DFT results

crystal, space group, system, theory, remark, result
monoclinic HfO2, P21/c, "Nb on Hf's site next to a vacancy of O, charge 0, spin 1/2, on the O site with 4 Hf at a mean 2.20 Å, about C1 symmetry, nucleus: Hf with 7 O at 2.04 to 2.24 Å, 3.56 Å from the atom with the most spin", HSE06, -, ∫(ρ↑ − ρ↓) dV over the atom's Voronoi cell 0.002 electrons; atomic d spin population ρd (PAW sphere) 0.002 electrons
4H-SiC, P63mc, "F on C's site next to vanadium (V, which isn't a vacancy) on Si's site, 4H polytype, charge +3, spin 1/2, on the quasi-cubic site of C and the quasi-cubic site of Si, about C1 symmetry, nucleus: C with 3 Si at 1.86 to 1.89 Å and 1 V at 1.91 Å, 1.91 Å from the atom with the most spin", r2SCAN on HSE06 geometries, -, ∫(ρ↑ − ρ↓) dV over the atom's Voronoi cell -0.010 electrons
diamond cubic silicon, Fd-3m, "point defect Bi_{Si}, charge 0, spin 1/2, about Td symmetry, nucleus: Si with 4 Si at 2.36 Å, 6.67 Å from the atom with the most spin, mean of 4 alike", PBEsol on HSE06 geometries, the cell is far too small for this state, ∫(ρ↑ − ρ↓) dV over the atom's Voronoi cell 0.004 electrons
ordered Hf0.5Zr0.5O2, Pc, "Al_{Hf}–Ta_{Hf}, polar orthorhombic phase, Hf and Zr in alternate (001) planes, charge -1, spin 1/2, about C1 symmetry, nucleus: Zr with 7 O at 2.02 to 2.31 Å, 3.43 Å from the atom with the most spin", PBEsol on HSE06 geometries, -, ∫(ρ↑ − ρ↓) dV over the atom's Voronoi cell 0.029 electrons
baddeleyite (zirconium dioxide), -, "Nb_{Zr}–Si_{Zr}, charge 0, spin 1/2, about C1 symmetry, nucleus: Nb with 7 O at 2.00 to 2.51 Å, part of the defect and with the most spin", HSE06, -, ∫(ρ↑ − ρ↓) dV over the atom's Voronoi cell 0.749 electrons; l = 0 projected spin population in the atom's PAW sphere 0.005 electrons; PAW-sphere p spin population of the atom 0.007 electrons; atomic d spin population ρd (PAW sphere) 0.728 electrons
beta-silicon nitride, -, "C_{Si}–Ge_{Si}, charge +1, spin 1/2, about C1 symmetry, nucleus: Si with 4 N at 1.73 Å, 1.73 Å from the atom with the most spin", HSE06, -, ∫(ρ↑ − ρ↓) dV over the atom's Voronoi cell 0.007 electrons; l = 0 projected spin population in the atom's PAW sphere -0.004 electrons; PAW-sphere p spin population of the atom -0.006 electrons; atomic d spin population ρd (PAW sphere) 0.009 electrons